{"compound": "monoclinic HfO2", "space_group": "P21/c", "system": "Mg on Hf's site next to Ti on Hf's site, net spin 0 μB at charge 0 and 1 μB at charge -1, in a metastable form at charge 0", "method": "HSE06", "remark": "may be a broken-symmetry spin state; one charge is never the lowest (negative U); the host also self-traps holes; such energies were too low in their lab check", "vertical absorption energy for exciting a valence band electron to the defect at charge 0 [eV]": 1.64}
{"compound": "alpha-quartz SiO₂", "system": "Zr–S defect pair (Zr_Si–S_O), N↑ − N↓ equivalent to 1 μB at q = -1 and 0 μB at q = -2", "method": "DD-r²SCAN", "remark": "it has rearranged away from the named sites; a lower electronic state was found; such values missed their lab check", "vertical optical transition energy for electron ionization at q = -2 [eV]": 3.97, "vertical emission energy for radiative hole capture at charge state -2 [eV]": 6.61}
{"compound": "3C-SiC", "space_group": "F-43m", "system": "interstitial N, net spin 1 μB at charge 0 and 0 μB at charge -1", "method": "r2SCAN", "remark": "one charge would lose its carrier to a band; such energies were too low in their lab check", "vertical optical transition energy for electron ionization at q = -1 [eV]": 0.63, "vertical emission energy for radiative hole capture at charge state -1 [eV]": 1.09}
{"compound": "sinoite (Si₂N₂O)", "system": "substitutional Bi impurity at the Si site, spin state with total moment 1 μB for defect charge -2 and 0 μB for defect charge -3, metastable form of the defect at charge -2", "method": "HISS", "remark": "it has rearranged away from the named sites; one charge is never the lowest (negative U); the same atoms are lower as another defect; such values missed their lab check", "vertical optical transition energy for electron ionization at q = -3 [eV]": 2.75, "vertical emission energy for radiative hole capture at charge state -3 [eV]": 4.68}
{"compound": "monoclinic Ga₂O₃", "system": "vacancy–Be defect pair (V_O–Be_Ga), Ga site: 4-fold O coordination, mean distance 1.84 Å, O site: 3-fold Ga coordination, mean distance 1.91 Å, net moment 1 μB (q = 0) and 0 μB (q = -1), metastable geometry for q = -1", "method": "DD-r²SCAN", "remark": "one charge is never the lowest (negative U); such values missed their lab check", "vertical optical transition energy for electron ionization at q = -1 [eV]": 2.98}
{"compound": "diamond cubic Si", "system": "N–C defect pair (Nᵢ–C_Si), N↑ − N↓ equivalent to 1 μB at q = 0 and 0 μB at q = -1", "method": "DD-r²SCAN", "remark": "such values missed their lab check", "vertical optical transition energy for electron ionization at q = -1 [eV]": 0.34, "vertical emission energy for radiative hole capture at charge state -1 [eV]": 0.81, "vertical absorption energy for exciting a valence band electron to the defect at charge 0 [eV]": 1.13}
{"compound": "C-type Y₂O₃", "system": "substitutional Bi impurity at the Y site, 6-coordinate Y site, mean Y–O bond length 2.28 Å, spin-only moments 1 μB (charge -1) and 0 μB (charge -2), charge -1 in a higher-lying local minimum", "method": "HSE06", "remark": "one charge is never the lowest (negative U); such energies were too low in their lab check", "vertical optical transition energy for electron ionization at q = -2 [eV]": 2.36}
{"compound": "ordered Hf₀.₅Zr₀.₅O₂", "space_group": "Pc", "system": "substitutional La impurity at the Hf site, N↑ − N↓ equivalent to 1 μB at q = 0 and 0 μB at q = -1", "method": "DD-r²SCAN", "remark": "the same atoms are lower as another defect; the host also self-traps holes; such values missed their lab check", "vertical absorption energy for exciting a valence band electron to the defect at charge 0 [eV]": 2.55}
{"compound": "monoclinic ZrO₂", "space_group": "P2₁/c", "system": "substitutional Se impurity at the O site, 4-coordinate O site, mean O–Zr bond length 2.21 Å, spin-only moments 0 μB (charge +6) and 1 μB (charge +5), charge +6 in a higher-lying local minimum", "method": "DD-r²SCAN", "remark": "it has rearranged away from the named sites; one charge is never the lowest (negative U); an unsure charge correction; the host also self-traps holes; such values missed their lab check", "vertical absorption energy for exciting a valence band electron to the defect at charge +6 [eV]": 4.36}